In2TaAsO8 (Cmmm, #65) / N12 (remark: doubtful) / conduction-band effective mass 0.58 m_0
intermetallic PtAl7 (Fm-3m, #225) / PET-OMat-S (machine-learned potential) / longitudinal sound speed in the polycrystalline material 4.998 km s⁻¹ / S-wave velocity of the polycrystalline material 2.546 km s⁻¹ / elastic Debye temperature θ_D 339.6 K
Ti2Ag (I4/mmm), -2% uniaxial strain along [100] / MACE-MPA-0 (machine-learned potential) / frequency of the lowest Γ-point optical mode (negative values denote imaginary frequencies) 110.8 1/cm
MgGe2S2Se (Immm, #71) / SevenNet-l3i5 (machine-learned potential) / volume per atom 20.6 A^3/atom
Mg2LaGdSc4Pt4 (C2/m, #12) / HSE12s (remark: doubtful: it includes the strain energy of another functional's geometry) / mixing energy relative to MgLaSc2Pt2 and MgGdSc2Pt2 in the P-3m1 structure 3.134 meV/atom
intermetallic TiPt2In (Fm-3m, #225) / LDA / frequency of the lowest Γ-point optical mode (negative values denote imaginary frequencies) 36.31 1/cm
Y4AsP2Se (P2/m, #10), +1.5% (001) biaxial strain, out-of-plane dimension fixed / PET-OMat-S (machine-learned potential) / frequency of the lowest Γ-point optical mode (negative values denote imaginary frequencies) 97.34 1/cm
In2Ga3AsBi4 (R3m, #160) / r2SCAN / formation energy -0.05 eV atom⁻¹